Simulation summary

Compound; Case; Functional; Bader charge of the V atom in charge state +4 [e]; Bader charge of the V atom in charge state 0 [e]; Bader charge of the V atom in charge state -1 [e]; Bader charge of the V atom in charge state -2 [e]
orthorhombic Ta3N5; vanadium atom occupying a Ta lattice site, on the 8f site with 6 N neighbours at a mean 2.09 Å; r2SCAN; 1.96; 2.05; 1.96; 1.79